With transition-state theory on HSE06-D3(BJ)//r2SCAN+rVV10, we obtain for MoO2Cl2 adsorbed on a full inhibitor layer of dichlorodimethylsilane (bound by SiMe2Cl2 + H* → SiC2H6Cl* + HCl; 2.8 per nm²) on amorphous SiO₂ with 4.1 OH per 100 Å² of surface (1.45 nm² cell, gas at 10 Pa) (remark: not checked against measurements; one patch of a glass that a learned potential made; the slab has a lower form; with estimated vibrations) a log10 θeq of the intact molecule at 400 °C, neglecting reactions of -9.1.